DFT results

formula; symmetry; case; functional; remark; result; experimental value
Ga4P3As; P-4m2; -2.4% biaxial strain in the (001) plane, other dimensions held; r2SCAN+D3(BJ); -; calculated electronic band gap 1.5 eV; GaP0.75As0.25 (alloy, F-43m): band gap 2.12 eV (300 K, indirect, single-crystal epitaxial film, optical measurement)
Ca2MgCdN2I2; Cmm2; -; DFT (PBEsol); -; calculated electronic band gap 0.6 eV; -
GeSi2; Imm2, No. 44; +1.6% biaxial strain in (001), no Poisson relaxation; GFN1-xTB (tight binding); without LO-TO splitting; highest-frequency Γ mode without LO–TO splitting 406 cm⁻¹; -
TiTaSi4; Amm2, No. 38; -; DFT (PBE); -; electronic DOS in a window of about ±0.2 eV centered on the Fermi energy 0.417 states/eV per atom; -